Formula; Symmetry; Case; Functional; Remark; Result
amorphous-phase InGaZnO4; -; O atom (bonded to 3 Ga at 1.78 to 1.92 Å), non-defective cell, melt-quench realization 3; r2SCAN with semicore states; "such values missed their lab check; a learned potential made the glass"; quadrupole coupling C_Q of ¹⁷O 5.04 MHz
brookite TiO2 with 1 Al for Ti and 1 Sb for Ti in 16 formula units; -; relaxed to zero stress, lowest-energy configuration sampled, SG P1; r2SCAN+rVV10; "not checked against measurements; the brookite cell's phonons weren't tested"; "shortest lattice constant 5.128 Å; middle lattice constant 5.440 Å; longest lattice constant 9.161 Å; volume per formula unit 31.94 Å³; largest displacement from an ideal site 0.13 Å"
SrTiO3 (perovskite); -; (001) film coherently strained by -1% in plane, I4cm, pseudocubic frame with a ≤ b, monodomain at 0 K and fixed strain; DFT (PBEsol); "the same calculation in r2SCAN+rVV10 missed its lab check; functionals disagree on how polar it is; seems to include a switch that may be irreversible; the cell is polar, so this may be a frozen ferroelectric's response; r2SCAN+rVV10 missed a lab check of how strain shifts anatase's soft mode; omits the quantum motion that keeps real SrTiO3 non-polar"; "polarization induced by 1 MV/cm (normal to the film, in the softer sense) 43.14 μC/cm²; energy density stored at 1 MV/cm (normal to the film, in the softer sense) 3.08 J/cm³"
layered hexagonal (held flat) Al0.67Sc0.33N with Gd on 16.7% of the cation sites; -; stress-free, one quasi-random Al24Sc16Gd8N48 cell; r2SCAN+rVV10; -; "effective coordination number of N 4.1; mean bond length of N 2.057 Å"
elementary step Ru(C2H4)* + * → Ru* + C2H4* on Ru(0001); -; -; harmonic transition-state theory on rev-vdW-DF2; this method missed its lab check on barriers; "log10 of the forward rate constant in s⁻¹ (200 °C) 7.5; log10 of the forward rate constant in s⁻¹ (300 °C) 8.4; log10 of the forward rate constant in s⁻¹ (400 °C) 9.1; log10 of the backward rate constant in s⁻¹ (300 °C, per site at unit coverages) 8.3"
single Hf atom on free-standing pristine h-BN monolayer; -; -; r2SCAN+rVV10; this method missed its lab check; "binding energy (at its deepest site, against the free atom, positive if bound) 0.86 eV; energy relative to the free atom (at the transition state for passing through) 2.74 eV; energy relative to bulk Hf (at its deepest site) 5.82 eV; energy relative to bulk Hf (at the transition state for passing through) 9.43 eV"
W(110), with half a layer of O in threefold hollows (2×1); -; recoil ejection of O from the surface, outermost O atom with 3 O-W bonds to the surface, 7.778 eV recoil along the outward surface normal, 1.13 nm² cell, 0 K, single trajectory; r2SCAN molecular dynamics; -; "gain in potential energy (at 5.77 fs) 1.76 eV; gain in potential energy (at 12.93 fs) 4.58 eV; gain in potential energy (at 23.18 fs) 6.13 eV; gain in potential energy (at 34.59 fs) 6.72 eV; gain in potential energy (at 51.92 fs) 7.05 eV"
the reaction cyclo[C(CH2)CHCHCHCH]* → cyclo[C(CH)CHCHCHCH]* + H* on Rh(211); -; -; harmonic transition-state theory on optB88-vdW//rev-vdW-DF2; the same calculation in rev-vdW-DF2 missed its lab check on barriers; "log10 of the forward rate constant in s⁻¹ (200 °C) 4.8; log10 of the forward rate constant in s⁻¹ (300 °C) 6.2; log10 of the forward rate constant in s⁻¹ (400 °C) 7.1; log10 of the backward rate constant in s⁻¹ (300 °C, per site at unit coverages) 8.7; log10 of the reaction probability per collision from the gas (300 °C) 0.0"
In-Ga-O in the amorphous phase (In:Ga at. ratio 3:1); -; "O atom (bonded to 3 In and 1 Ga; 2.98 Å from the defect) at an O vacancy holding one H (charge +1; as H on metal; the missing O was bonded to 1 In and 2 Ga; nearest metals Ga at 1.7 Å, In at 2.2 Å, Ga at 2.4 Å, Ga at 2.7 Å and Ga at 3.5 Å)"; r2SCAN meta-GGA; "not checked against measurements; a learned potential made the glass; without the cell's charged background, about 0.2 eV higher per unit of positive charge; with the core hole its sign may differ"; "initial-state O 1s binding-energy shift (relative to its element's mean in the defect-free film) 0.30 eV; initial-state O 1s binding-energy shift (relative to the same atom without the defect) 0.08 eV"
HCHO* on Al/Sc-terminated Al3Sc(111); -; -; rev-vdW-DF2; this method missed its lab check; "adsorption energy (negative if bound) -2.19 eV; formation energy (against CH4(g), H2O(g) and H2(g)) 0.14 eV"
O migration (outward) at RuAl(100) (Al termination); -; 1.4 × 10¹⁴ O atoms/cm², migration from the most favorable site 2.15–4.3 Å deep to the most favorable one no deeper than 2.15 Å; RPBE on rescaled rev-vdW-DF2 geometries; not checked against measurements; overall barrier (without zero-point energy) 1.83 eV
Si; -; substitutional Zn atom (ZnSi), charge -1, spin 1/2, about Cs symmetry, nucleus: Si with 4 Si at 2.35 to 2.36 Å, 5.98 Å from the atom with the most spin; DD-PBE0 on HSE06 geometries; the isotropic part lacks core polarization; "isotropic ²⁹Si hyperfine coupling a -7.80 MHz; axial ²⁹Si hyperfine coupling b (A∥ = a + 2b) -3.42 MHz"
rock-salt HfN; Fm-3m; crystal structure from r2SCAN; DFT (PBEsol); -; "ballistic conductance per area (across the (001) plane) 1.07 ×10¹⁵ S/m²; ballistic conductance per area (across the (110) plane) 1.16 ×10¹⁵ S/m²; ballistic conductance per area (across the (111) plane) 1.20 ×10¹⁵ S/m²"
amorphous oxide with a metal composition of In:Ga:Zn = 2:1:2; -; O atom (neighbours Ga at 1.81 Å (which has 4 O), Ga at 1.85 Å (4 O), Zn at 1.95 Å (4 O)), quenched sample no. 1, free of defects, convolved with a 1 eV broadening function, energies calibrated on the observed peak of ZnO; LAK with a full core hole on r2SCAN geometries; "such values missed their lab check; a learned potential made the glass"; "onset of the O K-edge absorption (where the cross-section reaches 0.25 Mb) 532.76 eV; centroid of the O K-edge absorption (over 528 to 548 eV) 538.86 eV; peak energy of the O K-edge absorption (1st of 3 peaks) 534.4 eV; peak energy of the O K-edge absorption (2nd of 3 peaks) 536.7 eV; peak energy of the O K-edge absorption (3rd of 3 peaks) 543.7 eV"
tetragonal HfO2; -; interstitial Na atom (Na_i); r2SCAN meta-GGA; this charge state isn't settled; distance from the Na atom to its nearest neighbour, O (charge -1) 2.13 Å
α-quartz SiO2; P3221; B on Si's site next to Mg on Si's site, charge -1, C1 symmetry, local vibrational mode: the 4th highest of 4, in a phonon gap; r2SCAN meta-GGA; "its lab check passed, but had no case like this; may lie within the host's longitudinal optical band"; "harmonic wavenumber 895 cm-1; harmonic wavenumber (¹⁰B in place of ¹¹B at the defect's B) 901 cm-1"
interstitial Rh in amorphous HfSiO4; -; q = 0, ensemble mean over amorphous models, lowest-energy site in each; r2SCAN+rVV10 on r2SCAN geometries; "not checked against measurements; a learned potential made the glass"; "solution energy (against bulk Rh) 2.47 eV; solution energy (against a free Rh atom) -3.32 eV"
titanium nitride (TiN); Fm-3m; isolated [111] wire in vacuum, 0.94 nm in diameter,, 54 atoms per unit cell, composition Ti27N27; r2SCAN meta-GGA; -; "share of the bulk's bonds lost in the ideal cut (bonds of up to 2.54 Å) 22 %; share of undercoordinated atoms in the ideal cut 56 %"
gas-phase dissociative electron attachment e⁻ + SnMe3(OiPr) → SnMe2(OiPr) + CH3⁻; -; -; r2SCAN-D4//ωB97X-D3(BJ); not checked against measurements; thermochemical threshold energy at 0 K 2.73 eV
[Si(C2H4NO2)2(OH)4]2− in water; -; "octahedral, singlet, ligand bound by 2 amine N; ligand, in any protonation state: glycinate"; B3LYP-D4/C-PCM with no outer waters; -; "O-H bond length of the most positive H 0.965 Å; zero-point energy 520.8 kJ/mol; coordination number of Si 6"
Ru_i in a-SiCN:H ([H] = 39 at.%); -; q = 0, ensemble mean over amorphous models, lowest-energy site in each; r2SCAN meta-GGA; the glass is a bond-switching model; "Bader charge of Ru -0.34 e; net spin moment 0 μB"
amorphous In-Ga oxide (In:Ga = 1:5); -; Ga atom (bonded to 5 O at 1.86 to 2.09 Å), defect-free, quenched sample 1; HSE06 on r2SCAN geometries; "such values missed their lab check; a learned potential made the glass"; quadrupole coupling C_Q of ⁷¹Ga 20.1 MHz
amorphous Si3N4 with 4.3 NH2 and 4.3 NH per nm²; -; "MoCl5 adsorbed on a full inhibitor layer of benzenethiol (bound by PhSH + NH2* → C6H5S* + NH3; 3.4 per nm²), 1.16 nm² cell, gas at 10 Pa"; transition-state theory on optB88-vdW//r2SCAN+rVV10; "not checked against measurements; one patch of a glass that a learned potential made; the slab has a lower form; with estimated vibrations"; log10 of the equilibrium fractional coverage by the intact molecule, ignoring reactions (400 °C) -7.9
interstitial O near the interface of amorphous HfO2 on amorphous InGaZnO4; -; 0.5 Å into the amorphous HfO2 from interface 1, bonded to 1 O + 1 Zn at charge +2, bonded to 1 Hf + 1 In + 1 Zn at charge -2, Fermi level at the VBM of amorphous InGaZnO4, against O2 molecules; HSE06 hybrid DFT; "one site in one model; a broken-symmetry spin state; its depth differs with its charge; not checked against measurements"; formation energy (charge +2) -0.95 eV